DFT results

Be<sub>2</sub>ZnTe<sub>3</sub> in Cc, (22-1) surface
functional: r²SCAN+rVV10
surface energy: 0.68 J/m2

Li<sub>3</sub>SbSe<sub>4</sub> in I-42m
functional: r2SCAN
shear modulus: 11 GPa
Young's modulus: 29 GPa

Hf<sub>3</sub>SiO<sub>8</sub> in P-43m
functional: r2SCAN
magnetic moment: 0.00 μB/atom

Ru<sub>2</sub>CaGeN in Cmcm, (112) surface
functional: r2SCAN
work function: 4.02 eV

PbMnRh<sub>2</sub> in Fm-3m, (110) surface
functional: r2SCAN
work function: 4.43 eV

Ca<sub>3</sub>C<sub>3</sub>Cl<sub>2</sub> in Cmcm
functional: HSE06
computed band gap: 2.00 eV

CaPbTi2O6 in Amm2
functional: r2SCAN
density: 5.72 g/cm³
energy above competing phases: 13 meV/atom
cohesive energy: 6.11 eV/atom

Co<sub>4</sub>LiB<sub>4</sub> in P4<sub>2</sub>/n
functional: r2SCAN
volume: 9.4 Å³/atom